Q: What does LAK on r2SCAN geometries give for an In atom (with a share of the trapped electrons; neighbours O at 2.16, 2.19, 2.20 and 2.30 Å; nearest metal In at 2.77 Å; 4.82 Å from the defect) at interstitial H (charge -1; as a hydroxyl; nearest metals In at 2.4 Å, In at 2.5 Å, In at 2.5 Å, In at 2.6 Å and Ga at 3.0 Å) in amorphous In-Ga-O with In:Ga = 2:1 (remark: such values missed their lab check, which had only other elements; a learned potential made the glass; metals trap two of the electrons, and in HSE06 such forms are almost never as stable as charge +1; includes a lasting rearrangement of the glass)?
A: The ¹¹⁵In nuclear quadrupole coupling constant (C_Q) is 129 MHz and the EFG asymmetry parameter η is 0.16.

Q: What does LAK on r2SCAN geometries give for an In atom (bonded to 6 O; 2.68 Å from the defect) at interstitial H (charge +1; as a hydroxyl; nearest metals Zn at 2.3 Å, In at 2.6 Å, In at 2.7 Å, In at 2.7 Å and In at 2.8 Å) in amorphous In-Zn-O with In:Zn = 2:1 (remark: such values missed their lab check, which had only other elements; a learned potential made the glass; the structure isn't a minimum in HSE06)?
A: The ¹¹⁵In nuclear quadrupole coupling constant (C_Q) is -154 MHz.

Q: What does HSE06 on r2SCAN geometries give for an In atom (bonded to 6 O; to 5 O without the defect; 2.72 Å from the defect) at an O vacancy holding two H (charge +2; as one H on metal and a hydroxyl; the missing O was bonded to 2 In and 1 Ga; nearest metals In at 2.0 Å, In at 2.1 Å, Ga at 2.8 Å, Ga at 3.0 Å and Ga at 3.4 Å) in amorphous In-Ga-Zn oxide (In:Ga:Zn = 3:2:1) (remark: such values missed their lab check, which had only other elements; a learned potential made the glass; the sign means little, as η is near 1)?
A: The ¹¹⁵In nuclear quadrupole coupling constant (C_Q) is 324 MHz.

Q: What does DFT (r2SCAN) give for an In atom (bonded to 6 O; 2.57 Å from the defect) at interstitial H (charge +1; as a hydroxyl; nearest metals In at 2.6 Å, In at 2.6 Å, In at 2.6 Å, Ga at 2.7 Å and In at 2.8 Å) in amorphous multicomponent oxide with In, Ga and Zn cations in a mole ratio of 3:1:1 (remark: such values missed their lab check, which had only other elements; a learned potential made the glass; includes a lasting rearrangement of the glass)?
A: The ¹¹⁵In nuclear quadrupole coupling constant (C_Q) is 242 MHz and the EFG asymmetry parameter η is 0.35.

Task: estimate the DFT (r2SCAN) result for an In atom (bonded to 6 O at 2.01 to 2.38 Å) in amorphous In-Ga oxide (In:Ga = 3:1) (defect-free, quenched sample 5) (remark: such values missed their lab check, which had only other elements; a learned potential made the glass).
Answer: ¹¹⁵In nuclear quadrupole coupling constant (C_Q) -325 MHz and EFG asymmetry parameter η 0.54

Q: What does LAK on r2SCAN geometries give for an In atom (bonded to 6 O; 3.73 Å from the defect) at an O vacancy with one H 2.7 Å away (charge -1; as H on metal; the missing O was bonded to 1 In and 2 Zn; the metals nearest to the vacant site are Zn at 1.2 Å, Zn at 1.8 Å, In at 2.3 Å, Ga at 2.9 Å and Ga at 2.9 Å) in amorphous InGaZnO₄ (remark: such values missed their lab check, which had only other elements; a learned potential made the glass; metals trap two of the electrons, and in HSE06 such forms are almost never as stable as charge +1; the sign means little, as η is near 1)?
A: The ¹¹⁵In nuclear quadrupole coupling constant (C_Q) is -295 MHz.

Task: estimate the LAK on r2SCAN geometries result for an In atom (bonded to 5 O; to 6 O without the defect; 2.52 Å from the defect) at an O vacancy (charge +2; the missing O was bonded to 4 In; nearest metals In at 2.1 Å, In at 2.2 Å, In at 2.5 Å, In at 2.6 Å and Zn at 3.4 Å) in amorphous In-Ga-Zn oxide (In:Ga:Zn = 10:1:1) (remark: such values missed their lab check, which had only other elements; a learned potential made the glass; the sign means little, as η is near 1).
Answer: ¹¹⁵In nuclear quadrupole coupling constant (C_Q) -122 MHz

Task: estimate the HSE06 on r2SCAN geometries result for an In atom (bonded to 5 O at 2.06 to 2.22 Å) in amorphous In-Ga oxide (In:Ga = 1:2) (defect-free, quenched sample 5) (remark: such values missed their lab check, which had only other elements; a learned potential made the glass; the sign means little, as η is near 1).
Answer: ¹¹⁵In nuclear quadrupole coupling constant (C_Q) -142 MHz